transition-state theory on rev-vdW-DF2//r²SCAN+rVV10 predicts that the reaction Ru(chd)(CO)3 → Ru(chd)(CO)2* + CO* (Ru(chd)(CO)3 = tricarbonyl(1,3-cyclohexadiene)ruthenium) at a full inhibitor layer of butanal (bound by butanal → C4H7O* + ½ H2; 3.8 per nm²) on bare Ru(0001) (1.57 nm² cell, gas at 10 Pa) (remark: not checked against measurements; a product has no bond to the surface, and might desorb; an unconfirmed saddle; with estimated vibrations) has a log10 of the net rate per site in s⁻¹, ignoring competing reactions (150 °C) of -12.2, a log10 of the net rate per site in s⁻¹, ignoring competing reactions (250 °C) of -10.6 and a log10 of the net rate per site in s⁻¹, ignoring competing reactions (350 °C) of -10.2.
transition-state theory on rev-vdW-DF2//r²SCAN+rVV10 gives the reaction Mo(cht)(CO)3 → Mo(cht)(CO)2* + CO (Mo(cht)(CO)3 = tricarbonyl(cycloheptatriene)molybdenum) at a full inhibitor layer of bis(dimethylamino)dimethylsilane (bound by SiMe2(NMe2)2 + H* → SiC4H12N* + C2H7N; 2.1 per nm²), less one molecule per cell, on amorphous SiO2 with 4.1 OH per nm² (1.45 nm² cell, gas at 10 Pa) (remark: not checked against measurements; a lower path may exist; an unconfirmed saddle; one patch of a glass that a learned potential made; the reference layer relaxed to a lower form; the separated products may be too high; the slab has a lower form; with estimated vibrations) a log10 of the net rate per site in s⁻¹, ignoring competing reactions (150 °C) of -16.9, a log10 of the net rate per site in s⁻¹, ignoring competing reactions (250 °C) of -13.6 and a log10 of the net rate per site in s⁻¹, ignoring competing reactions (350 °C) of -11.4.
transition-state theory on rev-vdW-DF2//r²SCAN+rVV10 predicts that the reaction Ru(tmm)(CO)3 → Ru(tmm)(CO)2* + CO (Ru(tmm)(CO)3 = tricarbonyl(trimethylenemethane)ruthenium) at a full inhibitor layer of 3-hexyne (bound by hexyne + H* → C6H11*; 3.0 per nm²) on hydroxylated monoclinic ZrO2(-111), with 4.5 bridging OH per nm² (1.33 nm² cell, gas at 10 Pa) (remark: not checked against measurements; from a constrained structure, not a true saddle; the final products' energy is unknown; with estimated vibrations) has a log10 of the net rate per site in s⁻¹, ignoring competing reactions (150 °C) of -49.5, a log10 of the net rate per site in s⁻¹, ignoring competing reactions (250 °C) of -40.2 and a log10 of the net rate per site in s⁻¹, ignoring competing reactions (350 °C) of -33.8.
transition-state theory on r²SCAN+rVV10 gives the reaction O-H* + MoCl5 → O-MoCl4* + HCl on a-Ta2O5 (4.7 OH/nm²) (10 Pa gas pressure, 1.27 nm² cell) (remark: this method missed its lab check on sticking probabilities; a higher saddle may lie on the way; includes a surface proton's move; one patch of a glass that a learned potential made; other bonds change too; the slab has a lower form; with estimated vibrations) a log10 of the net rate per site in s⁻¹, ignoring competing reactions (150 °C) of 4.2, a log10 of the net rate per site in s⁻¹, ignoring competing reactions (250 °C) of 4.1, a log10 of the net rate per site in s⁻¹, ignoring competing reactions (350 °C) of 4.1 and a log10 of the net rate per site in s⁻¹, ignoring competing reactions (450 °C) of 4.1.
transition-state theory on HSE06-D3(BJ)//r²SCAN+rVV10 gives the reaction O-H* + Mo(PhEt)2 → O-Mo(PhEt)(PhEt·H)* (Mo(PhEt)2 = bis(ethylbenzene)molybdenum) at a full inhibitor layer of (dimethylamino)trimethylsilane (bound by SiMe3(NMe2) + H* → SiC3H9* + C2H7N; 2.7 per nm²) on amorphous Al2O3 with 7.2 OH per nm² (1.11 nm² cell, gas at 10 Pa) (remark: not checked against measurements; a spectator ligand has slipped on or left its metal; crowded by its periodic images; one patch of a glass that a learned potential made; the product can fall back, so it assumes a further step that takes 1 s; the slab has a lower form; with estimated vibrations) a log10 of the net rate per site in s⁻¹, ignoring competing reactions (150 °C) of -48.5, a log10 of the net rate per site in s⁻¹, ignoring competing reactions (250 °C) of -42.3 and a log10 of the net rate per site in s⁻¹, ignoring competing reactions (350 °C) of -38.1.
transition-state theory on HSE06-D3(BJ)//r²SCAN+rVV10 predicts that the reaction [C5H5N]H* + Hf(NMe2)4 → [C5H5N]Hf(NMe2)3* + HNMe2 (Hf(NMe2)4 = tetrakis(dimethylamido)hafnium) at a full inhibitor layer of pyridine (bound by pyridine + H* → C5H6N*; 1.4 per nm²) on amorphous TiO2 with 4.1 OH per nm² (1.46 nm² cell, gas at 10 Pa) (remark: not checked against measurements; a lower path may exist; from a constrained structure, not a true saddle; one patch of a glass that a learned potential made; the reference layer relaxed to a lower form; the top may be a constrained point on the way into the layer; with estimated vibrations) has a log10 of the net rate per site in s⁻¹, ignoring competing reactions (150 °C) of 1.7, a log10 of the net rate per site in s⁻¹, ignoring competing reactions (250 °C) of 2.5 and a log10 of the net rate per site in s⁻¹, ignoring competing reactions (350 °C) of 1.6.
transition-state theory on optB88-vdW//r²SCAN+rVV10 predicts that the reaction N-H* + MoO2Cl2 → N-MoO2Cl* + HCl at a full inhibitor layer of dichlorodimethylsilane (bound by SiMe2Cl2 + H* → SiC2H6Cl* + HCl; 2.6 per nm²) on amorphous Si3N4 with 4.3 NH2 and 4.3 NH per 100 Å² of surface (10 Pa gas pressure, 1.16 nm² cell) (remark: not checked against measurements; its edge-sharing tetrahedra may be unusually reactive; one patch of a glass that a learned potential made; the slab has a lower form; with estimated vibrations) has a log10 of the net rate per site in s⁻¹, ignoring competing reactions (250 °C) of -6.2, a log10 of the net rate per site in s⁻¹, ignoring competing reactions (400 °C) of -5.2 and a log10 of the net rate per site in s⁻¹, ignoring competing reactions (550 °C) of -4.5.
transition-state theory on rev-vdW-DF2//r²SCAN+rVV10 predicts that the reaction MoCl5 → MoCl4* + Cl* at a full inhibitor layer of benzotriazole (bound by benzotriazole → C6H4N3* + ½ H2; 5.0 per nm²) on clean TiN(100) (10 Pa gas pressure, 1.78 nm² cell) (remark: not checked against measurements; from a constrained structure, not a true saddle; its electronic state is in doubt; the adsorbed precursor is ionized, so this holds only at about one per cell; the final products' energy is unknown; with estimated vibrations) has a log10 of the net rate per site in s⁻¹, ignoring competing reactions (250 °C) of -40.8, a log10 of the net rate per site in s⁻¹, ignoring competing reactions (400 °C) of -32.2 and a log10 of the net rate per site in s⁻¹, ignoring competing reactions (550 °C) of -26.7.
transition-state theory on r²SCAN+rVV10 gives the reaction CH3O3S* + H2 → MeSO3H + H* at a full inhibitor layer of methanesulfonic acid (bound by MeSO3H → CH3SO3* + ½ H2; 5.4 per nm²) on Cu (111), bare (10 Pa gas pressure, 1.48 nm² cell) (remark: this method missed its lab check on layers' densities and losses; the loss may only thin the layer) a log10 of the net rate per site in s⁻¹, ignoring competing reactions (150 °C) of -5.0, a log10 of the net rate per site in s⁻¹, ignoring competing reactions (250 °C) of -3.6, a log10 of the net rate per site in s⁻¹, ignoring competing reactions (350 °C) of -2.7 and a log10 of the net rate per site in s⁻¹, ignoring competing reactions (450 °C) of -2.0.
transition-state theory on optB88-vdW//r²SCAN+rVV10 predicts that the reaction HfCl4 → HfCl3* + Cl* on bare WC(0001), ending in W (10 Pa gas pressure, 0.88 nm² cell) (remark: r2SCAN+rVV10 missed its lab check on sticking probabilities; a higher saddle may lie on the way; a lower, reacted state exists; an upper limit; no saddle was found; the adsorbed molecule has a nearly broken bond) has a log10 of the net rate per site in s⁻¹, ignoring competing reactions (150 °C) of 4.2, a log10 of the net rate per site in s⁻¹, ignoring competing reactions (250 °C) of 4.1, a log10 of the net rate per site in s⁻¹, ignoring competing reactions (350 °C) of 4.1 and a log10 of the net rate per site in s⁻¹, ignoring competing reactions (450 °C) of 2.8.
transition-state theory on r²SCAN+rVV10 gives the reaction [C6H5S]* + Hf(NMe2)4 → NMe2* + [C6H5S]Hf(NMe2)3 (Hf(NMe2)4 = tetrakis(dimethylamido)hafnium) at a full inhibitor layer of benzenethiol (bound by PhSH + OH* → C6H5S* + H2O; 4.2 per nm²), less one molecule per cell, on a-HfO2 (6.7 OH/nm²) (10 Pa gas pressure, 1.19 nm² cell) (remark: not checked against measurements; from a constrained structure, not a true saddle; one patch of a glass that a learned potential made; the separated products may be too high; the true top may be higher; with estimated vibrations) a log10 of the net rate per site in s⁻¹, ignoring competing reactions (150 °C) of 1.5, a log10 of the net rate per site in s⁻¹, ignoring competing reactions (250 °C) of 0.1 and a log10 of the net rate per site in s⁻¹, ignoring competing reactions (350 °C) of -0.9.
transition-state theory on HSE06-D3(BJ)//r²SCAN+rVV10 predicts that the reaction SiH3Me → SiH2Me* + H* (opening one of the surface's Si-Si bonds; SiH3Me = methylsilane) on Si(100)-(2×1), with one H on each dimer atom (1.18 nm² cell, gas at 10 Pa) (remark: r2SCAN+rVV10 missed its lab check on sticking probabilities) has a log10 of the net rate per site in s⁻¹, ignoring competing reactions (150 °C) of -20.6, a log10 of the net rate per site in s⁻¹, ignoring competing reactions (250 °C) of -16.3, a log10 of the net rate per site in s⁻¹, ignoring competing reactions (350 °C) of -13.3 and a log10 of the net rate per site in s⁻¹, ignoring competing reactions (450 °C) of -11.1.
transition-state theory on r²SCAN+rVV10 gives the reaction HfCp(NMe2)3 → Hf(C5H5)(NMe2)2* + NMe2* (HfCp(NMe2)3 = (cyclopentadienyl)tris(dimethylamido)hafnium) at a full inhibitor layer of iodoethane (bound by EtI → C2H4* + I* + ½ H2; 2.7 per nm²) on W (110), bare (10 Pa gas pressure, 1.48 nm² cell) (remark: not checked against measurements; the inhibitors move aside, over an unknown barrier; with estimated vibrations) a log10 of the net rate per site in s⁻¹, ignoring competing reactions (150 °C) of -24.3, a log10 of the net rate per site in s⁻¹, ignoring competing reactions (250 °C) of -21.0 and a log10 of the net rate per site in s⁻¹, ignoring competing reactions (350 °C) of -18.8.
transition-state theory on rev-vdW-DF2//r²SCAN+rVV10 predicts that the reaction Mo(NtBu)2(NMe2)* + H2 → MoH(NtBu)2* + HNMe2 on AlN(0001), with NH2 on three in four of the top Al atoms and NH3 on the rest, carrying the product of N-H* + Mo(NtBu)2(NMe2)2 → N-Mo(NtBu)2(NMe2)* + HNMe2 (1.00 nm² cell, gas at 10 Pa) (remark: not checked against measurements; the adsorbed and transition states count from slightly different forms of the surface; the polar slab has an unscreened field; the precursor's own reaction is doubtful; the reference surface relaxed to a lower form) has a log10 of the net rate per site in s⁻¹, ignoring competing reactions (150 °C) of -17.4, a log10 of the net rate per site in s⁻¹, ignoring competing reactions (250 °C) of -13.5, a log10 of the net rate per site in s⁻¹, ignoring competing reactions (350 °C) of -11.0 and a log10 of the net rate per site in s⁻¹, ignoring competing reactions (450 °C) of -9.1.
transition-state theory on rev-vdW-DF2//r²SCAN+rVV10 gives the reaction C2H5S* → C2H5* + S* at a full inhibitor layer of diethyl sulfide (bound by Et2S → C2H5S* + C2H5*; 2.6 per nm²) on Mo (110), bare (surface cell area 1.54 nm²) (remark: r2SCAN+rVV10 missed its lab check on layers' densities and losses; other bonds change too; the loss may only thin the layer; the product can fall back, so it assumes a further step that takes 1 s; the products may lie far above their lowest places; the reference surface relaxed to a lower form) a log10 of the net rate per site in s⁻¹, ignoring competing reactions (150 °C) of 4.7, a log10 of the net rate per site in s⁻¹, ignoring competing reactions (250 °C) of 3.8, a log10 of the net rate per site in s⁻¹, ignoring competing reactions (350 °C) of 3.2 and a log10 of the net rate per site in s⁻¹, ignoring competing reactions (450 °C) of 2.8.
transition-state theory on r²SCAN+rVV10 predicts that the reaction O-H* + Ru(tmm)(CO)3 → O-Ru(CO)3(tmm·H)* (Ru(tmm)(CO)3 = tricarbonyl(trimethylenemethane)ruthenium) at a full inhibitor layer of bis(dimethylamino)dimethylsilane (bound by SiMe2(NMe2)2 + H* → SiC4H12N* + C2H7N; 1.9 per nm²), less one molecule per cell, on OH-terminated disordered RuO2 layer on Ru(0001) at 3.8 OH/nm², modelling native ruthenium oxide (10 Pa gas pressure, 1.57 nm² cell) (remark: not checked against measurements; from a constrained structure, not a true saddle; one patch of a glass that a learned potential made; other bonds change too; the product can fall back, so it assumes a further step that takes 1 s; the true top may be higher; with estimated vibrations) has a log10 of the net rate per site in s⁻¹, ignoring competing reactions (150 °C) of -2.1, a log10 of the net rate per site in s⁻¹, ignoring competing reactions (250 °C) of -4.0 and a log10 of the net rate per site in s⁻¹, ignoring competing reactions (350 °C) of -5.6.
transition-state theory on r²SCAN+rVV10 predicts that the reaction hexyne → C6H9* + H* (by C-H scission; hexyne = 3-hexyne) on Co (0001), bare (10 Pa gas pressure, 0.84 nm² cell) (remark: this method missed its lab check on sticking probabilities; assumes that the H is carried off) has a log10 of the net rate per site in s⁻¹, ignoring competing reactions (150 °C) of 4.5, a log10 of the net rate per site in s⁻¹, ignoring competing reactions (250 °C) of 4.4, a log10 of the net rate per site in s⁻¹, ignoring competing reactions (350 °C) of 4.4 and a log10 of the net rate per site in s⁻¹, ignoring competing reactions (450 °C) of 4.3.